ordered Mg0.75Hg0.25Se in P-43m | PBEsol+D3 | electron effective mass 0.14 mₑ
TaMoSe3Te in Pmm2, neutral Mo-on-Ta antisite (next to 6 Se), 24-atom simulation cell, with respect to the elemental phases | optB86b-vdW (remark: doubtful: it includes the strain energy of another functional's geometry) | defect formation energy 0.5 eV
In5PAs4 in Imm2, (100) surface, 6.4 Å film | SevenNet-0 (machine-learned potential) | E_surf 0.4 J m-2
LuSbI6 in C2, 2D sheet, 1-layer-thick film | HSE06+D3 | cleavage energy Ecl 0.1 J m-2
Zr8Ga4B3C in R-3m | PET-OMAD-S (machine-learned potential) | arithmetic mean of the Voigt and Reuss shear moduli 63.43 GPa | Hill-averaged Young's modulus 160.1 GPa | single-crystal elastic constant C11 221.9 GPa | single-crystal elastic constant C12 56.93 GPa | single-crystal elastic constant C13 82.15 GPa | single-crystal elastic constant C33 138.2 GPa
Mo2IrRh in Pmm2, neutral Mo-on-Rh antisite, 32-atom simulation cell, with respect to the elemental phases | hybrid DFT (HSE06) (remark: doubtful: it includes the strain energy of another functional's geometry) | defect formation energy 1.8 eV
Ta4AlB10 in P6/mmm | PET-MAD-S 1.6 (machine-learned potential) | arithmetic mean of the Voigt and Reuss shear moduli 140.3 GPa | Hill-averaged Young's modulus 348.5 GPa | single-crystal elastic constant C11 483.1 GPa | single-crystal elastic constant C12 68.22 GPa | single-crystal elastic constant C13 135.5 GPa | single-crystal elastic constant C33 379.8 GPa
ordered Li2S0.5Se0.5 in P4/mmm, P substituting for S, 1/4 substitution | SevenNet-0 (machine-learned potential) | substitution energy E_sub 2.3 eV